Relaxed structures from a DFT study of Si on In's site next to a vacancy of In in InGaAs2 (P-4m2); In and Ga in alternate (001) planes (the real alloy is mostly random)

They can include metastable forms, forms that only their symmetry keeps from distorting, and reference structures, such as a clean host or a free molecule. Many lattices were held, and may come from another functional. Learned potentials proposed many of the starting structures, and made any amorphous part.

A supercell with the defect (32 As, 16 Ga, 14 In and 1 Si atoms, charge -1, net moment 1 μB), relaxed in r2SCAN:
63
Lattice="8.306 -8.306 0 8.306 8.306 0 0 0 11.8449" pbc="T T T"
Si 4.153 -0.077 0.046
In 0.021 0.01 0.021
In 8.285 0.01 0.021
In 12.459 0.179 0.095
As 4.153 -2.188 1.226
As 4.153 1.918 1.439
As 12.459 2.411 1.473
As 8.254 -6.215 1.601
As 8.289 -2.082 1.594
As 12.459 -2.052 1.575
As 8.358 2.09 1.601
As 8.323 6.224 1.595
Ga 2.192 -2.058 2.828
Ga 6.114 -2.058 2.827
Ga 2.053 2.018 2.907
Ga 6.252 2.018 2.908
Ga 10.507 2.048 2.92
Ga 14.411 2.047 2.92
Ga 10.382 -2.1 2.953
Ga 6.23 6.207 2.953
As 10.39 -4.196 4.296
As 6.217 -4.142 4.269
As 2.077 -0.032 4.292
As 6.229 -0.033 4.292
As 10.38 -0.026 4.326
As 14.539 -0.025 4.327
As 6.222 4.11 4.296
As 10.394 4.164 4.27
In 4.153 -4.15 5.891
In 8.284 -4.141 5.915
In 12.459 -4.135 5.922
In 0.011 0.003 5.929
In 4.153 0.025 5.893
In 8.296 0.002 5.928
In 12.459 -0.001 5.925
In 8.328 4.165 5.916
As 8.332 -6.23 7.549
As 4.153 -2.057 7.483
As 12.459 -2.074 7.543
As 4.152 2.086 7.524
As 8.28 2.076 7.549
As 12.459 2.079 7.506
As 8.269 -2.065 7.563
As 8.343 6.241 7.564
Ga 6.223 -6.172 8.914
Ga 6.152 -2.159 8.948
Ga 10.366 -2.06 8.911
Ga 2.114 2.077 8.939
Ga 6.191 2.076 8.937
Ga 10.389 2.134 8.914
Ga 10.46 6.147 8.949
Ga 6.246 6.246 8.912
As 5.94 -4.169 10.347
As 10.323 -4.145 10.278
As 10.38 0.021 10.265
As 14.538 0.021 10.266
As 10.672 4.137 10.347
As 6.289 4.16 10.277
As 2.238 -0.02 10.383
As 6.067 -0.02 10.382
In 8.134 -4.146 11.825
In 12.46 -4.15 11.832
In 8.478 4.16 11.826

A supercell with the defect (32 As, 16 Ga, 14 In and 1 Si atoms, charge -1, net moment 1 μB), relaxed in HSE06:
63
Lattice="8.306 -8.306 0 8.306 8.306 0 0 0 11.8449" pbc="T T T"
Si 4.153 -0.077 0.048
In 0.022 0.009 0.022
In 8.284 0.009 0.022
In 12.459 0.171 0.098
As 4.152 -2.187 1.224
As 4.153 1.917 1.438
As 12.459 2.408 1.468
As 8.253 -6.217 1.599
As 8.287 -2.083 1.591
As 12.459 -2.058 1.573
As 8.359 2.089 1.599
As 8.324 6.223 1.591
Ga 2.192 -2.057 2.829
Ga 6.113 -2.057 2.828
Ga 2.053 2.019 2.908
Ga 6.253 2.019 2.909
Ga 10.509 2.048 2.919
Ga 14.409 2.048 2.92
Ga 10.381 -2.098 2.954
Ga 6.231 6.208 2.954
As 10.388 -4.194 4.302
As 6.217 -4.14 4.273
As 2.078 -0.03 4.299
As 6.229 -0.031 4.298
As 10.379 -0.024 4.331
As 14.54 -0.024 4.331
As 6.223 4.112 4.302
As 10.394 4.166 4.274
In 4.153 -4.147 5.889
In 8.282 -4.14 5.914
In 12.459 -4.136 5.919
In 0.012 0.003 5.929
In 4.154 0.027 5.894
In 8.296 0.003 5.928
In 12.459 -0.006 5.922
In 8.329 4.165 5.914
As 8.328 -6.228 7.546
As 4.153 -2.054 7.479
As 12.459 -2.075 7.539
As 4.153 2.088 7.522
As 8.284 2.077 7.546
As 12.459 2.077 7.494
As 8.268 -2.065 7.56
As 8.344 6.241 7.56
Ga 6.217 -6.179 8.91
Ga 2.155 -2.153 8.946
Ga 6.151 -2.153 8.946
Ga 10.366 -2.061 8.91
Ga 2.112 2.078 8.937
Ga 6.194 2.078 8.937
Ga 10.395 2.127 8.91
Ga 6.246 6.244 8.911
As 5.929 -4.17 10.343
As 10.319 -4.145 10.283
As 10.381 0.019 10.272
As 14.537 0.019 10.271
As 10.684 4.136 10.343
As 6.293 4.161 10.284
As 2.239 -0.016 10.388
As 6.066 -0.016 10.388
In 8.128 -4.149 11.827
In 4.153 4.152 11.831
In 8.485 4.158 11.827

A supercell with the defect (32 As, 16 Ga, 14 In and 1 Si atoms, charge -1, net moment 1 μB), relaxed in PBEsol:
63
Lattice="8.306 -8.306 0 8.306 8.306 0 0 0 11.8449" pbc="T T T"
Si 4.153 -0.1 0.029
In 0.023 0.013 0.024
In 8.283 0.014 0.023
In 12.459 0.202 0.098
As 4.153 -2.255 1.182
As 4.153 1.904 1.435
As 12.459 2.458 1.467
As 8.254 -6.206 1.599
As 8.291 -2.083 1.591
As 12.459 -2.037 1.571
As 8.358 2.099 1.6
As 8.321 6.222 1.592
Ga 2.198 -2.079 2.809
Ga 6.108 -2.078 2.809
Ga 2.057 2.006 2.906
Ga 6.249 2.006 2.905
Ga 10.507 2.047 2.919
Ga 14.411 2.047 2.918
Ga 10.383 -2.099 2.955
Ga 6.229 6.207 2.955
As 10.392 -4.2 4.291
As 6.219 -4.145 4.268
As 2.076 -0.052 4.282
As 6.231 -0.051 4.282
As 10.382 -0.023 4.328
As 14.537 -0.023 4.328
As 6.219 4.106 4.291
As 10.393 4.161 4.268
In 4.153 -4.148 5.894
In 8.288 -4.138 5.915
In 12.459 -4.126 5.924
In 0.014 0.003 5.93
In 4.153 0.024 5.885
In 8.293 0.004 5.931
In 12.459 0.013 5.935
In 8.324 4.168 5.915
As 8.328 -6.224 7.55
As 4.153 -2.053 7.484
As 12.459 -2.064 7.545
As 4.153 2.088 7.515
As 8.284 2.083 7.55
As 12.459 2.093 7.523
As 8.272 -2.065 7.564
As 8.34 6.241 7.564
Ga 6.227 -6.147 8.933
Ga 10.369 -2.058 8.918
Ga 14.549 -2.058 8.919
Ga 2.114 2.071 8.933
Ga 6.191 2.071 8.933
Ga 10.385 2.159 8.933
Ga 6.156 -2.175 8.953
Ga 10.456 6.131 8.953
As 10.33 -4.15 10.274
As 10.38 0.031 10.269
As 14.538 0.031 10.269
As 6.281 4.156 10.274
As 5.901 -4.158 10.393
As 2.231 -0.025 10.369
As 6.075 -0.025 10.369
As 10.71 4.148 10.393
In 8.139 -4.142 11.812
In 4.152 4.154 11.844
In 8.472 4.162 11.812

A supercell with the defect (32 As, 16 Ga, 14 In and 1 Si atoms, charge -1, net moment 1 μB), relaxed in RPBE:
63
Lattice="8.306 -8.306 0 8.306 8.306 0 0 0 11.8449" pbc="T T T"
Si 4.153 -0.111 0.025
In 0.022 0.011 0.02
In 8.284 0.012 0.02
In 4.153 4.147 0.006
In 12.459 0.213 0.101
As 4.153 -2.277 1.15
As 4.153 1.881 1.428
As 12.459 2.494 1.433
As 8.251 -6.206 1.596
As 8.29 -2.085 1.594
As 12.458 -2.034 1.569
As 8.361 2.101 1.597
As 8.321 6.221 1.593
Ga 2.211 -2.085 2.797
Ga 6.095 -2.085 2.798
Ga 2.057 1.999 2.898
Ga 6.249 2 2.899
Ga 10.518 2.05 2.906
Ga 14.4 2.05 2.905
Ga 10.384 -2.102 2.957
Ga 6.227 6.204 2.956
As 10.393 -4.209 4.287
As 6.221 -4.146 4.264
As 2.072 -0.059 4.276
As 6.232 -0.058 4.277
As 10.381 -0.02 4.323
As 14.536 -0.02 4.321
As 6.219 4.098 4.287
As 10.394 4.16 4.264
In 4.155 -4.146 5.894
In 8.288 -4.133 5.915
In 12.459 -4.127 5.923
In 0.012 0.01 5.936
In 4.152 0.034 5.879
In 8.293 0.01 5.937
In 12.459 0.014 5.932
In 8.325 4.173 5.915
As 12.459 -2.066 7.545
As 4.154 -2.045 7.479
As 4.153 2.089 7.521
As 12.459 2.092 7.522
As 8.324 -6.217 7.561
As 8.264 -2.065 7.575
As 8.288 2.09 7.561
As 8.348 6.241 7.574
Ga 6.22 -6.136 8.943
Ga 10.369 -2.06 8.92
Ga 14.549 -2.06 8.92
Ga 2.114 2.07 8.941
Ga 6.192 2.07 8.941
Ga 10.392 2.17 8.943
Ga 6.146 -2.18 8.964
Ga 10.467 6.125 8.963
As 10.324 -4.149 10.282
As 10.383 0.031 10.266
As 14.534 0.031 10.266
As 6.288 4.157 10.282
As 5.853 -4.157 10.42
As 2.238 -0.028 10.374
As 6.068 -0.028 10.374
As 10.759 4.149 10.42
In 8.122 -4.14 11.808
In 8.491 4.166 11.807
